{"compound": "AlAs7Ga6", "space_group": "Cm", "system": "neutral Ga vacancy (site 2 of 6), 42-site supercell", "method": "DFT (PBEsol)", "average outward breathing displacement of the defect's nearest neighbours [Å]": -0.284, "max. displacement of host atoms [Å]": 0.320}
{"compound": "ordered Si0.5Ge0.5", "space_group": "P3m1", "system": "neutral Ge vacancy (next to 4 Ge), 24-site supercell", "method": "DFT (PBE)", "average outward breathing displacement of the defect's nearest neighbours [Å]": -0.239, "max. displacement of host atoms [Å]": 0.328}
{"compound": "AlAs2In2Sb", "space_group": "P3m1", "system": "neutral Sb-on-Al antisite, 24-site supercell", "method": "DFT (PBEsol)", "average outward breathing displacement of the defect's nearest neighbours [Å]": 0.192, "max. displacement of host atoms [Å]": 0.262}
{"compound": "ordered Sc0.5Al0.5N", "space_group": "C2/m", "system": "neutral Sc vacancy, 32-site supercell", "method": "DFT (PBEsol)", "average outward breathing displacement of the defect's nearest neighbours [Å]": 0.092, "max. displacement of host atoms [Å]": 0.124}
{"compound": "Li3PS2Se2", "space_group": "Fmm2", "system": "neutral S-on-Se antisite, 32-site supercell", "method": "DFT (PBE)", "average outward breathing displacement of the defect's nearest neighbours [Å]": -0.105, "max. displacement of host atoms [Å]": 0.136}
{"compound": "TiO2-II", "space_group": "Pbcn", "system": "neutral Ti vacancy, 24-atom cell", "method": "DFT (PBE)", "average outward breathing displacement of the defect's nearest neighbours [Å]": 0.170, "max. displacement of host atoms [Å]": 0.314}
{"compound": "wurtzite AlN", "space_group": "P63mc", "system": "neutral N vacancy, 36-atom cell", "method": "DFT (PBEsol)", "average outward breathing displacement of the defect's nearest neighbours [Å]": -0.026, "max. displacement of host atoms [Å]": 0.036}
{"compound": "FePCl", "space_group": "Pmn21", "system": "neutral Cl vacancy, 24-atom cell", "method": "DFT (PBE)", "average outward breathing displacement of the defect's nearest neighbours [Å]": 0.091, "max. displacement of host atoms [Å]": 0.129}
{"compound": "HfO8Ti2Zr", "space_group": "I-4", "system": "neutral Ti vacancy (site 2 of 2), 24-site supercell", "method": "DFT (PBE)", "average outward breathing displacement of the defect's nearest neighbours [Å]": 0.184, "max. displacement of host atoms [Å]": 0.285}
{"compound": "Ga4NP3", "space_group": "Amm2", "system": "neutral Ga-on-P antisite (site 1 of 2), 32-site supercell", "method": "DFT-LDA", "average outward breathing displacement of the defect's nearest neighbours [Å]": 0.050, "max. displacement of host atoms [Å]": 0.114}
{"compound": "Cd2Ga3InO8", "space_group": "R-3m", "system": "neutral Ga-on-Cd antisite, 28-site supercell", "method": "DFT (PBE)", "average outward breathing displacement of the defect's nearest neighbours [Å]": -0.216, "max. displacement of host atoms [Å]": 0.276}
{"compound": "Ga2RhRu", "space_group": "Fm-3m", "system": "neutral Ru vacancy, 32-site supercell", "method": "DFT (PBEsol)", "average outward breathing displacement of the defect's nearest neighbours [Å]": -0.033, "max. displacement of host atoms [Å]": 0.033}